HSE06 predicts that FeIr4In3 in P4/mmm (-2.4% biaxial strain in the (001) plane) has a magnetization M of 0.58 μB/atom.
r²SCAN predicts that Fe2RuSr3O9 in P-3m1 (biaxially strained by -1% in the (11-20) plane) has a magnetization M of 0.74 μB/atom.